Computed values

When Ca4MgTe5 (R-3m) (at 3 GPa) is calculated with r2SCAN, the hole effective mass (harmonic mean over directions) is 0.369 mₑ.
When orthorhombic Pb3Mg2S3Se2 (Imm2) (at 6 GPa) is calculated with PBEsol, the hole effective mass (harmonic mean over directions) is 0.211 mₑ.
We ran r2SCAN+rVV10 on monoclinic As4Se2S3 (C2/c) (-3.6% uniaxial strain along [100], other dimensions held) and found that its hole effective mass (harmonic mean over directions) is 0.368 mₑ and its median of the optical transition energies is 3.869 eV.
When hexagonal cesium dibromoiodide (P63/mmc) is calculated with r2SCAN, the hole effective mass (harmonic mean over directions) is 2.038 mₑ, the elastic stiffness constant C11 is 8.38 GPa, the elastic stiffness constant C12 is 5.66 GPa, the elastic stiffness constant C13 is 5.72 GPa and the elastic stiffness constant C33 is 9.28 GPa.
When rhombohedral perovskite AlBiO3 is calculated with PBEsol, the hole effective mass (harmonic mean over directions) is 1.573 mₑ.
When Rb2LiAuH6 (I4/mmm) (+0.5% uniaxial strain along [100]) is calculated with TASK (remark: doubtful), the hole effective mass (harmonic mean over directions) is 1.097 mₑ.
We ran TASK on triclinic C6H8O4 (P1) (remark: doubtful) and found that its hole effective mass (harmonic mean over directions) is 5.225 mₑ.
When trigonal ordered Ga0.75Al0.25Se0.5S0.5 (P3m1) is calculated with mTASK, the hole effective mass (harmonic mean over directions) is 0.719 mₑ.